strontium platinum oxide (SrPtO3) (Cmcm, orthorhombic), neutral H interstitial defect, 30-atom supercell by LDA (remark: doubtful: the moment doesn't fit the electron count, so bands are partly filled on this k-mesh) => calculated maximum gap around the Fermi energy 0.484 eV, calculated E_gap (HOMO-LUMO) 0.000 eV
MgGeO3 (P21/m), sheet, 1 layer by HSE06+D3 => cleavage energy E_cl 0.37 J m⁻²
intermetallic V4Ni5 (I4/mmm, tetragonal), Cu at the Ni position (next to 8 Ni and 4 V), substituted fraction x = 1/15 by HISS => electronic DOS in a window of about ±0.4 eV centered on the Fermi energy 0.569 states/eV per atom
UOSe (P4/nmm), (100) surface, 3.8 Å film by PBEsol+SOC => surface energy γ 0.59 J m⁻²
intermetallic Ca2LaIn9 (P4/mmm, tetragonal), Sr at the Ca position, substituted fraction x = 1/4 by PBEsol => electronic DOS in a window of about ±0.4 eV centered on the Fermi energy 0.504 states/eV per atom
SnTiNb2S8, neutral S vacancy (site 6 of 8) in a sheet, 36-atom cell, from the pure elements by HSE06 (remark: doubtful: it includes the strain energy of another functional's geometry) => energy of formation 0.39 eV
BaMg5Al2 (Immm), Sr substituting for Ba, 12.5% Sr by optB88-vdW => electronic DOS in a window of about ±0.4 eV centered on the Fermi energy 0.384 states/eV per atom
strontium lanthanum tin oxide (SrLa2SnO6) (P21/c, monoclinic) by r2SCAN+D3(BJ) => volume per atom 15.5 A^3/atom